DFT results

crystal & space group & system & method & remark & result \\
\hline
monoclinic HfO2 & P21/c & F on O's site next to interstitial F, charge -1, spin 1/2, on the O site with 3 Hf at a mean 2.08 Å, about C1 symmetry, nucleus: Hf with 7 O at 2.05 to 2.26 Å, 3.42 Å from the atom with the most spin & DD-PBE0 on HSE06 geometries & - & Voronoi spin population of the atom 0.016 electrons \\
Si & - & Zn$_{Si}$–Cu$_{i}$, charge +1, spin 1, about C3v symmetry, nucleus: Si with 4 Si at 2.36 to 2.37 Å, 3.79 Å from the atom with the most spin, mean of 6 alike & DD-PBE0 on HSE06 geometries & the ground state is unsure; probably depends on the cell's size & Voronoi spin population of the atom 0.029 electrons \\
β-Si$_{3}$N$_{4}$ & - & O$_{i}$–O$_{i}$, charge -1, spin 1/2, about C1 symmetry, nucleus: Si with 4 N at 1.72 to 1.75 Å, 2.65 Å from the atom with the most spin & DFT-HSE06 & - & Voronoi spin population of the atom 0.017 electrons; atomic s spin population ρ$_{s}$ (PAW sphere) 0.006 electrons; site-projected net spin of p character (PAW sphere) 0.011 electrons; d-orbital spin population in the atom's PAW sphere 0.003 electrons \\
zinc blende Si$_{0.5}$Ge$_{0.5}$ & #216 & P$_{Si}$–H$_{i}$, an ordered alloy, charge +1, spin 1/2, about C3v symmetry, nucleus: Ge with 4 Si at 2.39 to 2.40 Å, 3.62 Å from the atom with the most spin, mean of 3 alike & PBEsol on HSE06 geometries & this charge is never the stable one & Voronoi spin population of the atom 0.023 electrons \\